crystal & system & method & remark & energy of the 0/-1 transition level relative to the valence-band edge of Si₀.₇₅Ge₀.₂₅ [eV] \\
\hline
C on Si's site with added H near the interface of SiO2 on Si0.75Ge0.25(001) strained to Si & 3.5 Å into the Si0.75Ge0.25 from interface 1 & DFT-r2SCAN & one site in one model; the same calculation in HSE06 missed its lab check & 0.38 \\